Calculated properties

Formula; Symmetry; System; Functional; Remark; Result
gallium nitride GaN; -; Mn_{Ga}-Sc_{Ga}, charge +1, spin 3/2, about Cs symmetry; PBEsol on HSE06 geometries; -; "net spin magnetization summed over all Ga sites 0.14 electrons; net spin magnetization summed over all Mn sites 2.66 electrons; net spin magnetization summed over all N sites 0.19 electrons; net spin magnetization summed over all Sc sites 0.02 electrons"
gallium phosphide GaP; -; Pd_{Ga}, charge 0, spin 3/2, about Td symmetry; HSE06; the ground state is unsure; "net spin magnetization summed over all Ga sites 0.31 electrons; net spin magnetization summed over all P sites 1.77 electrons; net spin magnetization summed over all Pd sites 0.92 electrons"
monoclinic Ga2O3; -; Li_{Ga}, charge -1, spin 1/2, on the Ga site with 4 O at a mean 1.84 Å, about Cs symmetry; HSE06; -; "net spin magnetization summed over all Ga sites -0.02 electrons; net spin magnetization summed over all Li sites 0.00 electrons; net spin magnetization summed over all O sites 1.02 electrons"
indium gallium zinc oxide InGaZnO4; P2/m; Mg_{Zn}-W_{In}, Ga and Zn ordered in rows, charge +1, spin 1, on the In site with 6 O at a mean 2.19 Å, about C1 symmetry; r²SCAN on HSE06 geometries; sensitive to the k-mesh; "net spin magnetization summed over all Ga sites 0.01 electrons; net spin magnetization summed over all In sites 0.09 electrons; net spin magnetization summed over all Mg sites 0.00 electrons; net spin magnetization summed over all O sites 0.41 electrons; net spin magnetization summed over all W sites 1.49 electrons; net spin magnetization summed over all Zn sites 0.01 electrons"